Calculated properties

| formula | system | theory | remark | result |
|---|---|---|---|---|
| interstitial O near the interface of amorphous Al2O3 on monolayer MoS2 | 2.1 Å into the amorphous Al2O3 from interface 1, bonded to 1 Al + 1 O at charge +2, bonded to 2 Al + 1 H at charge -2, Fermi level at the VBM of monolayer MoS2, against O2 molecules | HSE06+D3(BJ) | one site in one model; not checked against measurements | formation energy (charge 0) 1.11 eV |
| F on O's site in amorphous In-Zn oxide (In:Zn = 1:2) | at an O site originally bonded to Zn at 1.96 Å, Zn at 2.03 Å, In at 2.06 Å, In at 2.46 Å, Fermi level at the conduction band minimum, against ½F2 and ½O2 | HSE06 | a learned potential made the glass; not checked against measurements; one site in one model | formation energy (charge +1) -1.85 eV |
| hydrogen interstitial (H_i) in amorphous Sn-Zn oxide with Sn:Zn = 1:1 | mean over sites, Fermi level at the conduction band minimum, against ½H2 | HISS | a learned potential made the glass; not checked against measurements; some of its traps are shallow in r2SCAN, and may ionise in a larger cell | formation energy (charge -1) 0.12 eV |
| Cu(CH3N(CH3)CH2C(CH3)O) adsorbed on Al/Cu-terminated η2-CuAl(001) (axes b < c < a) | - | optB88-vdW//rev-vdW-DF2 | the same calculation in rev-vdW-DF2 missed its lab check | formation energy (against Cu(s), CH4(g), H2O(g), NH3(g) and H2(g)) 3.03 eV |
| SiH2Cl adsorbed on Ru/Si-terminated CsCl-type RuSi(110) precovered with 16.5 Ru per nm² | 0.97 nm² cell | r²SCAN+rVV10//rev-vdW-DF2 | the same calculation in rev-vdW-DF2 missed its lab check on clean surfaces; the program warned about an electronic state; an adsorbed state may be short-lived | formation energy (against SiH4(g), HCl(g) and H2(g)) -3.10 eV; change in adsorption energy from the clean surface (positive if weaker) -0.72 eV |
| oxygen vacancy near the interface of germanium (001) with HfO₂ | 3.5 Å into the amorphous HfO2 from interface 2, the lower (001) face of Ge against HfO2, at a site bonded to 3 Hf, Fermi level at the VBM of Ge, against O2 molecules | r2SCAN | one site in one model; a lower structure may be missing; not checked against measurements | formation energy (charge +2) 2.90 eV |
| V_O near the a-La₂O₃/a-HfO₂ interface | 4.9 Å into the amorphous La2O3 from interface 1, at a site bonded to 4 La, Fermi level at the VBM of amorphous La2O3, against O2 molecules | HSE06 | one site in one model; not checked against measurements | formation energy (charge 0) 5.68 eV; formation energy (charge -1) 10.06 eV; formation energy (charge -2) 14.62 eV |
| Cl at an interstitial site in amorphous In-Ga-Zn oxide (In:Ga:Zn = 1:2:1 at. ratio) | at a site where it rests at charge -1 as a chloride ion, with Cl bonded to Zn at 2.27 Å, Zn at 2.57 Å, Fermi level at the conduction band minimum, against ½Cl2 | HSE06 | a learned potential made the glass; not checked against measurements; one site in one model | formation energy (charge -1) -0.62 eV |
| SiH2I adsorbed on Si-terminated CoSi2(111) precovered with 1.3 iPr-amd per nm² | 1.49 nm² cell, iPr-amd: N,N'-diisopropylacetamidinate | rev-vdW-DF2 | this method missed its lab check on clean surfaces | formation energy (against SiH4(g), HI(g) and H2(g)) -1.78 eV |
| CCHCHCHCO adsorbed on Rh(100) | - | rev-vdW-DF2 | this method missed its lab check | formation energy (against CH4(g), H2O(g) and H2(g)) 4.73 eV |
| H at an interstitial site in amorphous In-Hf-Zn oxide (In:Hf:Zn = 3:1:2 at. ratio) | mean over sites, Fermi level at the conduction band minimum, against ½H2 | HISS | a learned potential made the glass; not checked against measurements | formation energy (charge +1) -0.16 eV; formation energy (charge -1, counting only the hydride at -1) 0.32 eV |
| Cu(vtms) adsorbed on Al/Cu-terminated θ-CuAl2(101) | vtms: vinyltrimethylsilane, SiC5H12 | r²SCAN+rVV10//rev-vdW-DF2 | the same calculation in rev-vdW-DF2 missed its lab check | formation energy (against Cu(s), CH4(g), SiH4(g) and H2(g)) 2.37 eV |
| HCO adsorbed on the Al/Ru termination of RuAl(110) | - | RPBE//rev-vdW-DF2 | the same calculation in rev-vdW-DF2 missed its lab check | formation energy (against CH4(g), H2O(g) and H2(g)) 1.46 eV |
| interstitial H near the interface of HfSiO4 on Si(001) | 0.1 Å into the Si from interface 2, the lower (001) face of Si against HfSiO4, bonded to 1 O at charge +1, bonded to 1 Si at charge -1, Fermi level at the VBM of Si, against H2 molecules | HSE06 | one site in one model; its rebonding leaves an atom further out short of a bond; not checked against measurements | formation energy (charge 0) 1.40 eV; formation energy (charge -1) 1.90 eV |
| interstitial O in amorphous In-Ga-Zn oxide (In:Ga:Zn = 3:2:1) | at a site where it rests at charge 0 as a peroxide ion, with O bonded to Ga at 1.89 Å, Ga at 2.06 Å, and O bonded to Ga at 2.08 Å, In at 2.15 Å, In at 2.34 Å, Fermi level at the conduction band minimum, against ½O2 | HSE06 | a learned potential made the glass; not checked against measurements, and a related check on crystals missed; one site in one model | formation energy (charge -2) -0.86 eV |
| CHCHCHCHCH_ads on iridium (100) | - | RPBE//rev-vdW-DF2 | the same calculation in rev-vdW-DF2 missed its lab check; some starts fell apart, so it may be short-lived | formation energy (against CH4(g) and H2(g)) 5.18 eV |
| COOH on C₂H₅/Ru(101̄5) at a precoverage of 5.9 C₂H₅/nm² | 1.35 nm² cell | r²SCAN+rVV10//rev-vdW-DF2 | the same calculation in rev-vdW-DF2 missed its lab check on clean surfaces; the layer rearranges into a higher form than its reference, and a lower one may exist; the layer has a lower arrangement that the search missed; the search may have missed a lower arrangement of the layer | formation energy (against H2O(g), CH4(g) and H2(g)) 1.45 eV; change in adsorption energy from the clean surface (positive if weaker) 0.59 eV |
| CHCHCH adspecies on the Si termination of Mo₅Si₃(110) | - | RPBE//rev-vdW-DF2 | the same calculation in rev-vdW-DF2 missed its lab check | formation energy (against CH4(g) and H2(g)) 3.97 eV |
| Zr(CH3O)(MeCp)2 adsorbed on Si-terminated ZrSi2(021) (axes c < a < b) | - | rev-vdW-DF2 | this method missed its lab check | formation energy (against Zr(s), CH4(g), H2O(g) and H2(g)) 8.96 eV |
| an O vacancy near the interface of amorphous Al2O3 on β-Ga2O3(-201) | 3.7 Å into the amorphous Al2O3 from interface 1, at a site bonded to 3 Al, Fermi level at the VBM of β-Ga2O3, against O2 molecules | HISS | one site in one model; not checked against measurements | formation energy (charge +1) 2.26 eV; formation energy (charge 0) 7.20 eV |
| one added water molecule, intact or split into two hydroxyls, in amorphous Ga-Zn oxide (Ga:Zn = 1:1) | at a site beside a void where it rests at charge 0 as two hydroxyls, with O bonded to Zn at 2.01 Å, Zn at 2.04 Å, Zn at 2.07 Å, and O bonded to Zn at 1.95 Å, Zn at 1.97 Å, Zn at 2.15 Å, Fermi level at the conduction band minimum, against water vapour | r2SCAN | a learned potential made the glass; not checked against measurements, and a related check on crystals missed; without dispersion; one site in one model; includes a lasting rearrangement of the glass | formation energy (charge 0) -1.71 eV |
| interstitial H near the interface of amorphous SiO2 on monolayer MoS2 | 0.4 Å into the monolayer MoS2 from interface 2, bonded to 1 O at charge +1, bonded to 1 S at charge -1, Fermi level at the VBM of monolayer MoS2, against H2 molecules | HSE06+D3(BJ) | one site in one model; not checked against measurements | formation energy (charge +1) -0.67 eV; formation energy (charge 0) 1.40 eV; formation energy (charge -1) 3.28 eV |
| interstitial O near the interface of Al2O3 on As-terminated In0.5Ga0.5As(001) | 3.1 Å into the In0.5Ga0.5As from interface 1, the upper As-terminated (001) face of In0.5Ga0.5As against Al2O3, bonded to 1 As + 1 Ga at charge 0, bonded to 1 Al + 1 Ga at charge -2, Fermi level at the VBM of In0.5Ga0.5As, against O2 molecules | HSE06 | one site in one model; its depth differs with its charge; not checked against measurements | formation energy (charge -2) -0.11 eV |
| atomic C adsorbed on Al-terminated γ-TiAl(110) precovered with 13.9 N per nm² | 1.37 nm² cell | optB88-vdW//rev-vdW-DF2 | the same calculation in rev-vdW-DF2 missed its lab check on clean surfaces; the surface itself rearranges; the layer rearranges into a higher form than its reference, and a lower one may exist; the layer has a lower arrangement that the search missed; may include a further rebuilding of the surface | formation energy (against CH4(g) and H2(g)) 0.46 eV; change in adsorption energy from the clean surface (positive if weaker) -0.72 eV |
| H interstitial near the o-Hf₀.₅Zr₀.₅O₂(100)/a-Al₂O₃ interface | 1.4 Å into the amorphous Al2O3 from interface 1, bonded to 1 O at charge +1, bonded to 1 Hf + 1 Zr at charge -1, Fermi level at the VBM of orthorhombic Hf0.5Zr0.5O2, against H2 molecules | r2SCAN | one site in one model; its depth differs with its charge; not checked against measurements | formation energy (charge +1) -2.86 eV; formation energy (charge -1) 4.00 eV |
| O interstitial near the Al₂O₃–Ge(001) interface | 1.5 Å into the Ge from interface 2, the lower (001) face of Ge against Al2O3, bonded to 2 Ge at charge 0, bonded to 1 Al + 2 Ge at charge -2, Fermi level at the VBM of Ge, against O2 molecules | HSE06 | one site in one model; not checked against measurements | formation energy (charge -2) -0.49 eV |
| SiH3SiHSiH3 adsorbed on Ni-terminated δ-Ni2Si(100) (axes b < a < c) precovered with 2.9 PF3 per nm² | 1.05 nm² cell | optB88-vdW//rev-vdW-DF2 | the same calculation in rev-vdW-DF2 missed its lab check on clean surfaces; the layer rearranges into a higher form than its reference, and a lower one may exist; an adsorbate has partly split | formation energy (against SiH4(g) and H2(g)) -2.57 eV |
| single H2O inserted into amorphous In-Ga-Zn oxide (2:1:2 cation ratio) as an intact molecule or an OH pair | mean over sites beside voids, Fermi level at the conduction band minimum, against water vapour | DD-PBE0 | a learned potential made the glass; not checked against measurements, and a related check on crystals missed; without dispersion | formation energy (charge 0, as two hydroxyls) -0.79 eV |
| tungsten on the gallium site near the interface of a-Al₂O₃ on a-InGaZnO₄ | 0.6 Å into the amorphous InGaZnO4 from interface 2, at a site bonded to 5 O, Fermi level at the VBM of amorphous InGaZnO4, against bcc W and α-Ga | HISS | one site in one model; not converged with the cell's size; an unsure charge correction; a hybrid's energy for a metal is a doubtful reference; not checked against measurements | formation energy (charge +3) -9.72 eV |
| CHCHC on Al-terminated D0₂₃-ZrAl₃(110) | - | r²SCAN+rVV10//rev-vdW-DF2 | the same calculation in rev-vdW-DF2 missed its lab check | formation energy (against CH4(g) and H2(g)) 4.03 eV |
| oxygen interstitial close to the amorphous Al₂O₃/amorphous SiO₂ interface | 2.0 Å into the amorphous Al2O3 from interface 1, bonded to 3 Al at charge +2, bonded to 4 Al at charge -2, Fermi level at the VBM of amorphous Al2O3, against O2 molecules | HISS | one site in one model; includes a wider rearrangement of the stack; the defect moves or rebonds away from this site; not converged with the cell's size; not checked against measurements | formation energy (charge +2) -1.12 eV; formation energy (charge +1) -1.03 eV; formation energy (charge 0) 0.76 eV |
| hydrogen interstitial (H_i) in amorphous In-La oxide with In:La = 5:1 | mean over 3 sites with 2 In + 1 La around the hydroxyl's O, Fermi level at the conduction band minimum, against ½H2 | HSE06 | a learned potential made the glass; not checked against measurements | formation energy (charge +1) -0.73 eV |